| crystal | case | method | remark | anion switching displacement relative to the cations (mean) [Å] | average effective charge carried by an anion during switching [e] |
|---|---|---|---|---|---|
| Y-doped polar orthorhombic Hf0.5Zr0.5O2 (Pca2₁) with Y on 6.25% of cation sites and charge-compensating vacancies on 1.56% of O sites | (001)-oriented film at -2% epitaxial strain, biaxial, one Hf15Zr15Y2O63 special quasirandom structure, uniform switching in which polar layers become spacers and vice versa | r2SCAN+rVV10 | - | 0.559 | -2.04 |
| Hf0.5Zr0.5O2 in the polar orthorhombic Pca2_1 phase | (111)-oriented film at 0% epitaxial strain, biaxial, one Hf16Zr16O64 special quasirandom structure, uniform switching in which polar layers become spacers and vice versa | r2SCAN+rVV10 | - | 0.574 | -1.96 |
| wurtzite AlN alloyed with Ca and Zr at 8.33% and 8.33% of the cation sites, respectively | zero external stress, single Al40Ca4Zr4N48 SQS cell, concerted ferroelectric switching via layered hexagonal geometry | r2SCAN+rVV10 | - | 1.138 | -3.00 |
| HfO2 in the polar orthorhombic Pca2_1 phase | (011) thin film, +2% biaxial misfit strain, collective polarization reversal passing through the tetragonal structure | r2SCAN+rVV10 | the tetragonal structure is distorted | 0.533 | -1.91 |
| w-AlN:Lu with Lu at 33.3% of cation sites | 0% biaxially strained (0001) film, disorder represented by a single Al32Lu16N48 SQS, concerted polarization flip through the flat-layered hexagonal structure | r2SCAN+rVV10 | - | 1.101 | -3.00 |
| polar orthorhombic (Pca21) ZrO2 with Y on 6.25% of the cation sites and compensating vacancies on 1.56% of the O sites, with the dopants filling adjacent cation planes in turn, normal to the polar phase's b axis | stress-free, Zr30Y2O63 cell, uniform polarization reversal with oxygen crossing the cation planes, through Pbcm | r2SCAN+rVV10 | - | 0.716 | -2.02 |
| ZrO2:(Gd,F) in the polar Pca2₁ phase, 6.25% cation-site Gd and 3.12% anion-site F | stress-free, one Zr30Gd2O62F2 SQS, homogeneous ferroelectric reversal along the tetragonal-mediated path | r2SCAN+rVV10 | - | 0.559 | -1.90 |
| Y/Ta co-substituted Pca2₁ ZrO2 (Y on 6.25% of cation sites, Ta on 6.25% of cation sites) | (001) film, +2% biaxial strain, Zr28Y2Ta2O64 SQS cell, homogeneous polarization switching via Pbcm with O crossing the cation planes | r2SCAN+rVV10 | - | 0.744 | -2.08 |